DFT results

| Compound | Symmetry | System | Method | Remark | Principal ¹⁷O hyperfine value (smallest in size) [MHz] | Principal ¹⁷O hyperfine value (middle in size) [MHz] | Principal ¹⁷O hyperfine value (largest in size) [MHz] | Core-polarization part of the isotropic ¹⁷O hyperfine coupling [MHz] |
|---|---|---|---|---|---|---|---|---|
| α-Al2O3 | R-3c | interstitial Cu, charge +3, spin 1, about S6 symmetry, nucleus: O with 4 Al at 1.84 to 2.01 Å, 4.6 Å from the atom with the most spin, mean of 6 alike | hybrid DFT (HSE06) | - | -0.01 | -0.02 | -1.97 | 0.45 |
| monoclinic ZrO2 | - | C_O–V_O pair, charge -1, spin 1/2, on the O site with 4 Zr at a mean 2.21 Å and the O site with 3 Zr at a mean 2.09 Å, about C1 symmetry, nucleus: O with 3 Zr at 2.04 to 2.16 Å, 3.79 Å from the atom with the most spin | hybrid DFT (HSE06) | - | -4.06 | -4.23 | -8.90 | 0.99 |
| 4H-SiC | - | O_C–O_C pair, 4H polytype, charge -1, spin 1/2, on the hexagonal site of C and the hexagonal site of C, about C1 symmetry, nucleus: O with 3 Si at 1.74 to 1.93 Å, part of the defect, 3.97 Å from the atom with the most spin | hybrid DFT (HSE06) | - | -13.5 | -13.6 | -15.0 | 0.04 |
| antiferrodistortive SrTiO3 | - | V_Ti, charge -1, spin 1/2, about C1 symmetry, nucleus: O with 1 O at 1.32 Å, 1 Ti at 2.39 Å and 4 Sr at 2.74 to 2.84 Å, 1.32 Å from the atom with the most spin | hybrid DFT (HSE06) | this charge is never the stable one; the state is in doubt; some of the distortion may be the host's own | 33.5 | 37.0 | -191 | 61.8 |
| α-quartz SiO2 | P3221 | C on O's site next to Ge on Si's site, charge 0, spin 1, about C1 symmetry, nucleus: O with 2 Si at 1.61 to 1.62 Å, 2.78 Å from the atom with the most spin | hybrid DFT (HSE06) | - | -0.21 | 0.81 | -6.74 | 2.09 |
| ordered Hf0.5Zr0.5O2 | Pc, #7 | Cu_Hf, polar orthorhombic phase, Hf and Zr in alternate (001) planes, charge +1, spin 2, about C1 symmetry, nucleus: O with 1 Cu at 1.95 Å, 1 Hf at 2.13 Å and 2 Zr at 2.15 to 2.28 Å, 1.95 Å from the atom with the most spin | hybrid DFT (HSE06) | this charge is never the stable one; a lower, rearranged state exists | -4.79 | -5.72 | -32.5 | 7.71 |
| monoclinic HfO2 | P21/c, #14 | W_i, charge +3, spin 1/2, about C1 symmetry, nucleus: O with 1 W at 2.05 Å and 4 Hf at 2.13 to 2.51 Å, 2.05 Å from the atom with the most spin | hybrid DFT (HSE06) | - | -0.23 | -1.20 | -16.6 | 3.39 |
| hexagonal La2O3 | P-3m1 | C on O's site, charge -1, spin 1/2, on the O site with 6 La at a mean 2.73 Å, about D3d symmetry, nucleus: O with 4 La at 2.35 to 2.39 Å, 3.2 Å from the atom with the most spin, mean of 6 alike | hybrid DFT (HSE06) | - | 0.09 | 0.30 | -2.70 | 0.43 |
| beta-Ga2O3 | - | Co_Ga, charge +1, spin 1/2, on the Ga site with 6 O at a mean 2.00 Å, about Cs symmetry, nucleus: O with 3 Ga at 1.91 to 2.10 Å and 1 Co at 1.95 Å, 1.95 Å from the atom with the most spin, mean of 2 alike | hybrid DFT (HSE06) | - | -4.20 | -6.89 | 10.8 | -4.62 |
| wurtzite ZnO | - | V_O–V_O pair, charge +1, spin 1/2, about C1 symmetry, nucleus: O with 4 Zn at 1.94 to 1.99 Å, 1.94 Å from the atom with the most spin, mean of 2 alike | hybrid DFT (HSE06) | this charge is never the stable one | -15.0 | -15.1 | -27.1 | 2.99 |
| InGaZnO4 | P2/m | Sn on In's site next to Zn on Ga's site, Ga and Zn ordered in rows, charge +1, spin 1/2, on the In site with 6 O at a mean 2.19 Å, about Cs symmetry, nucleus: O with 1 Ga at 1.94 Å and 2 Zn at 2.06 to 2.07 Å, with the most spin | hybrid DFT (HSE06) | - | 67.2 | 67.5 | -295 | 104 |
| anatase TiO2 | I41/amd | Al on Ti's site next to a vacancy of O, charge +2, spin 1/2, about C1 symmetry, nucleus: O with 3 Ti at 2.05 to 2.23 Å, with the most spin | hybrid DFT (HSE06) | the defect's images may have set the spin's place | 78.7 | 79.0 | -307 | 111 |